clean cobalt (0001) surface, reaction MoO2Cl2 → MoOCl2* + O* at a full inhibitor layer of ethanol (bound by EtOH → C2H5O* + ½ H2; 5.4 per nm²), less one molecule per cell,, 1.47 nm² periodic slab model / r2SCAN+rVV10 (remark: not checked against measurements; the reference layer relaxed to a lower form) / reaction energy with the products still adsorbed, referenced to the separated reactants: -1.39 eV
gas-phase reaction GeMe3(OPh) → GeMe3 + OPh / a collision-limit estimate on r2SCAN-D4//PBE0-D3(BJ) (remark: not checked against measurements) / upper bound on log10(k∞/s⁻¹) at 200 °C: -14.4 / upper bound on log10(k∞/s⁻¹) at 300 °C: -8.5 / upper bound on log10(k∞/s⁻¹) at 400 °C: -4.3
TiSi2 (space group Cmcm), free-standing 0.46 nm thick (110) film, 8 atomic layers, both faces Si-terminated and cut 0.40 Å above the next Si layer / DFT-r2SCAN / geometry-optimised interlayer separation (layers 1 and 2 from the top): 0.462 Å / geometry-optimised interlayer separation (layers 2 and 3 from the top): 0.644 Å / geometry-optimised interlayer separation (layers 3 and 4 from the top): 0.211 Å
isolated neutral Cl–Fe atom pair, classical trajectories on the repulsive branch of the lowest potential curve found, at the stated c.m. energy / scalar-relativistic r2SCAN (remark: not checked against measurements) / σMT(E = 100 eV): 2.98 Å² / σMT(E = 300 eV): 1.79 Å² / σMT(E = 1000 eV): 0.927 Å² / σMT(E = 3000 eV): 0.434 Å²
amorphous SiO2 with 4.1 F per nm², ligand transfer F* + HCl → Cl* + HF, which hands Cl to a top Si atom (originally bonded to 3 O and 1 F), 1.45 nm² cell / RPBE//r2SCAN+rVV10 (remark: not checked against measurements; one patch of a glass that a learned potential made) / adsorption energy before reaction (negative if bound): 0.16 eV / ΔEr from isolated reactants to desorbed products: 0.52 eV / reaction energy with products still adsorbed, relative to the separated reactants: 0.53 eV / energy change on desorption of the gaseous product: -0.01 eV
Heusler Ni2ScAl, at the r2SCAN equilibrium geometry / r2SCAN + Boltzmann transport with a constant mean free path (remark: this method missed its lab check) / ordinary low-field Hall coefficient RH at 295 K (negative for electrons): 1.29 ×10⁻¹⁰ m³/C
O vacancy with two H inside, in amorphous GaZnO (cation ratio Ga:Zn = 5:1), averaged over sites / DD-PBE0 (remark: a learned potential made the glass; not checked against measurements) / reaction energy per H atom for vacancy filling by H2 gas (negative if favourable), vacancy charge 0 empty and 0 filled, EF at the conduction band minimum: 0.23 eV / reaction energy per H atom for vacancy filling by H2 gas (negative if favourable), vacancy charge +2 empty and 0 filled, EF at the conduction band minimum: -0.92 eV
monoclinic HfO2, aluminum-tin pair (Al_Hf–Sn_Hf), net charge -3 e / DFT-r2SCAN / Bader charge of one O atom 3.1 Å from the defect center: -1.41 e / avg. Bader charge (3 O sites, 3.2 Å from defect center): -1.31 e / Bader charge of one O atom 3.3 Å from the defect center: -1.29 e / Bader charge of one O atom 3.4 Å from the defect center: -1.43 e / Bader charge of one O atom 3.8 Å from the defect center: -1.42 e / Bader charge of one O atom 4.1 Å from the defect center: -1.33 e
GaSb (space group F-43m), Mn on Ga's site at the coherent twin boundary on (111), a rotation twin, charge -1 / DFT-r2SCAN / Bader charge of Mn at the site nearest the fault plane: 0.76 e / nearest-neighbour distance of Mn at the site closest to the fault plane: 2.681 Å / manganese Bader net charge away from the fault (bulk-like site): 0.76 e / nearest-neighbor distance of Mn far from the fault: 2.677 Å
gas-phase reaction SiCl3(CH2CH2CH3) + cyclo[NHSiH2NHSiH2] → SiCl2(CH2CH2CH3)(cyclo[NSiH2NHSiH2]) + HCl, second reactant: a molecular model of a silazane ring of two Si; surface modeled: silicon nitride / ωB97M-V//ωB97X-D3(BJ) / Eckart tunnelling correction κ for the highest-energy TS at 100 °C: 1 / Eckart tunnelling correction κ for the highest-energy TS at 200 °C: 1 / Eckart tunnelling correction κ for the highest-energy TS at 300 °C: 1 / Eckart tunnelling correction κ for the highest-energy TS at 400 °C: 1
gaseous SiMe, name: methylsilicon / ωB97M-V//ωB97X-D3(BJ) / EA (adiabatic): 0.70 eV
SCl2⁺ → Cl⁺ + SCl in the gas phase / ωB97M-V//ωB97X-D3(BJ) (remark: not checked against measurements) / fragmentation energy at 0 K: 6.18 eV
polar orthorhombic (Pca21) Hf0.5Zr0.5O2 with Lu on 12.5% of the cation sites and compensating vacancies on 3.12% of the O sites, stress-free, one quasi-random Hf14Zr14Lu4O62 cell, single domain, axis 1 the long one and 3 along the polarization as counted from fluorite / r2SCAN+rVV10 (remark: not checked against measurements; functionals disagree widely) / piezoelectric strain coefficient d33: -1.1 pm/V / substrate-clamped piezoelectric response d33,f along c: -1.53 pm/V
HfCp(NMe2)3 adsorbed on bare Cu(111), adsorbed without dissociation, 0.67/nm² / r2SCAN+rVV10 / net charge of the adsorbed species by Bader partitioning: 0.09 e / ΔΦ_ads: -1.56 eV
gas-phase dissociation SnH3(OMe)⁺ → SnH2(OMe) + H⁺ / ωB97M-V//ωB97X-D3(BJ) (remark: not checked against measurements) / fragmentation energy at 0 K: 7.45 eV
O interstitial in 2:1:1 (In:Ga:Zn) amorphous In-Ga-Zn oxide, peroxo site, q = 0 geometry: d(O–Ga) = 2.09 Å, d(O–In) = 2.29 Å, d(O′–In) = 2.18 and 2.19 Å, EF = EC, vs. ½O2 / HSE06 (relaxed in HSE06) (remark: a learned potential made the glass; not checked against measurements, and a related check on crystals missed; one site in one model) / formation energy at charge 0: 0.85 eV / formation energy at charge -1: 0.30 eV / formation energy at charge -2: -0.78 eV
a-InGaZnO4 cooled at a rate of 270 × 10¹² K/s, In atom (bonded to 5 O; 2.02 Å from the defect) at an O vacancy (charge +2; the missing O was bonded to 2 In and 1 Zn; nearest metals Zn at 2.0 Å, In at 2.0 Å, In at 2.6 Å, Ga at 3.1 Å and Ga at 3.2 Å) / DFT-r2SCAN (remark: not checked against measurements; a learned potential made the glass; without the cell's charged background, about 0.2 eV higher per unit of positive charge; with the core hole its sign may differ) / In 1s binding energy shift in the initial-state approximation, relative to the In mean in the pristine film: 0.03 eV / initial-state In 1s core-level binding energy shift relative to the same atom in the defect-free structure: 0.49 eV
monoclinic ZrO2, vacancy on the zirconium sublattice, charge -3, spin 1/2, about C1 symmetry, nucleus: Zr with 7 O at 2.06 to 2.28 Å, 4.08 Å from the atom with the most spin / DFT-HSE06 (remark: this charge is never the stable one; the isotropic part is numerically unsure by about 3 MHz; the isotropic part lacks core polarization) / isotropic ⁹¹Zr HFCC: -10.6 MHz
amorphous oxide of In and Zn in the atomic ratio 1:5, O atom (bonded to 1 In and 3 Zn; 2.93 Å from the defect) at interstitial H (charge -1; as a hydroxyl; nearest metals Zn at 2.3 Å, Zn at 2.4 Å, Zn at 2.4 Å, Zn at 2.5 Å and In at 2.8 Å) / LAK on r2SCAN geometries (remark: such values missed their lab check; a learned potential made the glass; it may ionize in a larger cell; metals trap two of the electrons, and in HSE06 such forms are almost never as stable as charge +1) / C_Q(¹⁷O): -1.31 MHz
Al(111)/wz-Al0.67Sc0.33N(0001)/Al(111) heterostructure under short-circuit conditions, 8 cation planes thick, ordered alloy with zigzag chains of the rarer cation, fcc Al strained to fit the film, abrupt single-domain model, with 1 N added for each outermost cation at its top interface, at the top electrode / TASK on r2SCAN+rVV10 geometries (remark: the same calculation in r2SCAN+rVV10 missed its lab check; an electrode reconstructed; a band edge is near the Fermi level in r2SCAN+rVV10, so carriers may spill into the film; includes any change in the interface's bonding) / change in electron barrier height on polarisation reversal (pointing away from the electrode minus towards it): 1.70 eV
polar orthorhombic (Pca21) Hf0.25Zr0.75O2, stress-free, one quasi-random Zr24Hf8O64 cell, uniform polarization reversal through the tetragonal structure / DFT-r2SCAN (remark: not checked against measurements) / energy barrier for polarization reversal: 50.5 meV per formula unit / Ps = ΔP/2 along the c axis: 51.8 μC cm⁻²
F at an interstitial site in amorphous In-Zn oxide (In:Zn = 1:2 at. ratio), at a site where it rests at charge -1 as a fluoride ion, with F bonded to Zn at 2.08 Å, Zn at 2.26 Å, Zn at 2.29 Å, Zn at 2.31 Å, Fermi level at the conduction band minimum, against ½F2 / DFT-r2SCAN (remark: a learned potential made the glass; not checked against measurements; one site in one model) / formation energy at charge -1: -2.74 eV
Ta3N5 (space group Cmcm, no. 63), oxygen incorporated on the nitrogen sublattice, 8f site, 3-fold Ta coordination, ⟨d⟩ = 2.01 Å / HSE06 + a hydrogenic model with r2SCAN's band mass (remark: this method missed its lab check) / charge-state transition level (0/+) referenced to the VBM: 2.27 eV / charge-state transition level (0/+) under the CBM: 0.00 eV
the reaction Mo((CH3)3CN)2Cl2* + SiH3* → Mo((CH3)3CN)2Cl* + SiH3Cl* on Mo(110) / RPBE//rev-vdW-DF2 (remark: this method puts whole depositions too far uphill) / ΔEr (each adsorbed species calculated separately): 0.62 eV